Formula	Case	Functional	Remark	Electric quadrupole coupling constant C_Q of the O-17 nucleus [MHz]	EFG asymmetry parameter η
InGaZnO₄ with an amorphous structure	O atom (bonded to 3 In and 1 Zn; 2.49 Å from the defect) at an O vacancy (charge +2; the missing O was bonded to 3 In and 1 Zn; nearest metals In at 2.2 Å, Zn at 2.3 Å, In at 2.4 Å, In at 2.6 Å and Ga at 3.1 Å)	r²SCAN	such values missed their lab check; a learned potential made the glass	2.91	0.23